Computed values

Crystal, Case, Functional, Remark, Result
aqueous equilibrium [Mg(H2O)6]²⁺ + C2H4O7P2⁴⁻ ⇌ [Mg(C2H4O7P2)(H2O)4]²⁻ + 2 H2O, "ligand, in any protonation state: 1-hydroxyethane-1,1-diphosphonate", r²SCAN-D4/SMD//B3LYP-D4 with 12 explicit outer waters, the same calculation in ωB97M-V/SMD missed its lab check; the method's mean absolute error on like measurements is 1.9 log units, log10 of the binding constant at 25 °C 11.1
ligand substitution reaction [Fe(C3H4N2)(H2O)5]³⁺ + C3H4N2 → [Fe(C3H4N2)2(H2O)4]³⁺ + H2O in water, "ligand, in any protonation state: pyrazole", PBE0-D3(BJ)/SMD//B3LYP-D4 with 12 explicit outer waters, the same calculation in ωB97M-V/SMD missed its lab check; the method's mean absolute error on like measurements is 2.2 log units, log10 of the binding constant at 25 °C 2.9
the aqueous equilibrium [Ru(H2O)6]³⁺ + C6H4O2²⁻ ⇌ [Ru(C6H4O2)(H2O)4]⁺ + 2 H2O, "ligand, in any protonation state: catecholate", PBE0-D3(BJ)/SMD//B3LYP-D4 with no outer waters, the same calculation in ωB97M-V/SMD missed its lab check; the method's mean absolute error on like measurements is 8.8 log units, log10 of the binding constant at 25 °C 48.1
[Ga(C3H2O4)(H2O)4]^+ + C3H2O4^2- = [Ga(C3H2O4)2(H2O)2]^- + 2 H2O (aqueous), "ligand, in any protonation state: malonate", ωB97M-V/SMD//B3LYP-D4 with no outer waters, this method missed its lab check; the method's mean absolute error on like measurements is 8.1 log units, log10 of the binding constant at 25 °C 20.4; standard Gibbs energy of reaction at 25 °C -116.3 kJ/mol
displacement of 2 H2O from aqueous [In(H2O)6]³⁺ by one C4H5NO4²⁻ ion to form [In(C4H5NO4)(H2O)4]⁺, "ligand, in any protonation state: iminodiacetate", PBE0-D3(BJ)/SMD//B3LYP-D4 with no outer waters, the same calculation in ωB97M-V/SMD missed its lab check; the method's mean absolute error on like measurements is 8.8 log units, log10 of the binding constant at 25 °C 28.5
reaction of [Zn(H2O)6]²⁺ with H2PO2⁻ in water to give [Zn(H2PO2)(H2O)5]⁺ and H2O, "ligand, in any protonation state: hypophosphite", PBE0-D3(BJ)/SMD//B3LYP-D4 with no outer waters, the same calculation in ωB97M-V/SMD missed its lab check; the method's mean absolute error on like measurements is 8.8 log units, log10 of the binding constant at 25 °C 6.5
ligand substitution reaction [Ga(NH3)5(H2O)]³⁺ + NH3 → [Ga(NH3)6]³⁺ + H2O in water, -, PBE0-D3(BJ)/SMD//B3LYP-D4 with no outer waters, the same calculation in ωB97M-V/SMD missed its lab check; the method's mean absolute error on like measurements is 8.8 log units, log10 of the binding constant at 25 °C 4.9
complexation equilibrium [Cu(H2O)4]⁺ + C5H7O2⁻ ⇄ [Cu(C5H7O2)(H2O)] + 3 H2O in water, "ligand, in any protonation state: acetylacetonate", LC-ωPBE-D3(BJ)/SMD//B3LYP-D4 with no outer waters, the same calculation in ωB97M-V/SMD missed its lab check; the method's mean absolute error on like measurements is 8.8 log units, log10 of the binding constant at 25 °C 12.6